Calculated properties

crystal	symmetry	theory	energy of mixing from Na2ZnGeO4 and Na2ZnSnO4 in the C2/m structure [meV/atom]
Na₄Zn₂SnGeO₈	#2	DFT-LDA	6.152